First-principles data

hydroxylated m-ZrO₂(-111) at a bridging OH coverage of 4.5 nm⁻², surface Zr atom (bonded to 6 O, and to N of the adsorbate; 1.8 Å below the adsorbate-free surface's top heavy atom; one of 2 alike) beside reacted benzotriazole (split into C6H4N3 (on Zr) and H (on O)), at a coverage of 0.75/nm² / HSE06 ΔSCF on r2SCAN+rVV10 geometries (remark: its lab check passed, but had no case like this; its calibration, in a metal, may not carry over; other products may be lower; less sure for a transition metal in a compound) / Zr 3d5/2 BE (vs. E_vac of the adsorbate-free surface, one-point calibration to experiment): 186.15 eV